Simulation summary

amorphous GeO2, reaction Ge-O + H2O → Ge-OH + H-O of one molecule with one Ge-O bond, at one 1.77 Å bond picked for a low transition state and for a low product, with the attacked Ge bonded to 4 O, and the leaving O to 2 Ge at an angle of 114° to the bond | r²SCAN on r²SCAN+rVV10 geometries (remark: the same calculation in r2SCAN+rVV10 missed its lab check on reaction energies; a learned potential made the glass) | net reaction energy E_rxn (reference: molecule in vacuum and empty glass matrix, negative values favorable) -0.68 eV
clean SrO-terminated (001) surface of tetragonal SrTiO3, etch step HBr(g) → Br (on 2 Sr) + H (on 1 O) (HBr splitting its H-Br bond, starting over Sr and O), 1.21 nm² surface cell | HSE06-D3(BJ)//r²SCAN+rVV10 (remark: not checked against measurements) | reaction energy referenced to the separated reactants -3.05 eV